Computed values

Compound	Space group	Case	Theory	Remark	Result
TiFe2In	P4/mmm	udud magnetic order	DFT-PBEsol	-	density of electronic states g(E) within roughly 0.4 eV on either side of the Fermi level 1.113 states/eV per atom; maximum site-projected spin moment 0.535 μ_B; energy difference E − E(ferromagnetic start) 7.993 meV per Fe atom
TiAu4	Pnma	-	DFT-PBEsol	-	density of electronic states g(E) within roughly 0.4 eV on either side of the Fermi level 0.436 states/eV per atom; relative total energy (I4/m phase taken as zero) 4.50 meV per atom
La2SbSe	Fd-3m	(001) biaxial strain, ε = +1.2%	OFR2	doubtful: differences from other cells or methods may come from unequal k-meshes, smearings or other settings	density of electronic states g(E) within roughly 0.4 eV on either side of the Fermi level 0.493 states/eV per atom
Nb3MoSe2Te6	P3m1	uniaxial [1-100] strain of -1%	rev-vdW-DF2	-	density of electronic states g(E) within roughly 0.4 eV on either side of the Fermi level 0.688 states/eV per atom; elastic strain energy 0.756 meV per atom; uniaxial stress (+ tensile, − compressive) -0.818 GPa
Y9Al3SO2	P-3m1	-	DFT-HSE06	-	density of electronic states g(E) within roughly 0.4 eV on either side of the Fermi level 0.541 states/eV per atom
SiTe2	Pa-3	uniaxial [111] strain of +1.6%	OFR2	-	density of electronic states g(E) within roughly 0.4 eV on either side of the Fermi level 0.584 states/eV per atom
Pt5Zn3	Pbam	cell parameters taken from Pt5Al3	DFT (LDA)	-	density of electronic states g(E) within roughly 0.4 eV on either side of the Fermi level 0.541 states/eV per atom
Mg3IrO6	R-3	(0001) biaxial strain, ε = -2%	DFT (LDA)	-	density of electronic states g(E) within roughly 0.4 eV on either side of the Fermi level 0.608 states/eV per atom
Sc6Zn5In	Cmmm	-	N12	-	density of electronic states g(E) within roughly 0.4 eV on either side of the Fermi level 0.811 states/eV per atom
Hf2MoSiC4	P3m1	P3m1 order with 10% unlike pairs	SOGGA11	-	density of electronic states g(E) within roughly 0.4 eV on either side of the Fermi level 0.274 states/eV per atom
GeSi4C	P3m1	-	BEEF-vdW	-	density of electronic states g(E) within roughly 0.4 eV on either side of the Fermi level 0.211 states/eV per atom
Hg6Se5Te	P-3m1	-	TASK	doubtful	density of electronic states g(E) within roughly 0.4 eV on either side of the Fermi level 0.374 states/eV per atom
Ga3Al3N5As	Pmm2	-	DFT (LDA)	-	density of electronic states g(E) within roughly 0.4 eV on either side of the Fermi level 0.092 states/eV per atom
Sc3Co2Ga	P4/mmm	AFM stacking of FM (110) layers	DFT-PBEsol	-	density of electronic states g(E) within roughly 0.4 eV on either side of the Fermi level 0.611 states/eV per atom; maximum site-projected spin moment 0.000 μ_B; ΔE vs. the FM-initialized calculation -1.57 meV per Co atom
AgNi8CuSn2	P3m1	-	DFT (LDA)	-	density of electronic states g(E) within roughly 0.4 eV on either side of the Fermi level 1.175 states/eV per atom
C12H12Cl4AuN2	P-1	2 GPa	r2SCAN+D3(BJ)	-	density of electronic states g(E) within roughly 0.4 eV on either side of the Fermi level 0.103 states/eV per atom